Simulation summary

| Compound | Space group | Case | Theory | Remark | Largest local spin magnetic moment μ_spin [Bohr magnetons] |
|---|---|---|---|---|---|
| tetragonal K5CoSeO2 | P4/mmm, tetragonal | - | DFT-PBEsol | - | 1.644 |
| orthorhombic Cs2AgVS4 | Fddd, orthorhombic | Sn substitutional on vanadium (Sn_V), 25% Sn doping | DFT (LDA) | - | 0.108 |
| double perovskite CaHe2ZrF6 | - | neutral Ca-site vacancy (V_Ca), 40-atom host supercell | r2SCAN+D3(BJ)-ATM | doubtful: the cell's symmetry or starting geometry may have kept it from a lower structure | 0.275 |
| (010)-oriented monoclinic SrVO3 surface | P2_1/m, monoclinic | 5.9 Å thick film | r2SCAN+D3(BJ)-ATM | - | 0.825 |